Simulation summary

Q: What does r2SCAN meta-GGA give for Sc<sub>5</sub>GeS<sub>4</sub> in I4/m, #87?
A: The Sc 3d orbital occupancy per atom is 1.9, the band center ε_3d − E<sub>F</sub> of occupied Sc states is -3.48 eV, the Ge 4s orbital occupancy per atom is 1.4, the band center ε_4s − E<sub>F</sub> of occupied Ge states is -9.11 eV, the Ge 4p orbital occupancy per atom is 3.4 and the band center ε_4p − E<sub>F</sub> of occupied Ge states is -2.43 eV.

Task: estimate the r²SCAN+rVV10 result for perovskite BaZrS<sub>3</sub>.
Answer: Ba 5p orbital occupancy per atom 6.0, barium 5p band centre (filled states only, valence band top at zero) -11.84 eV, Zr 4d orbital occupancy per atom 2.7, S 3p orbital occupancy per atom 4.9 and sulfur 3p band centre (filled states only, valence band top at zero) -1.86 eV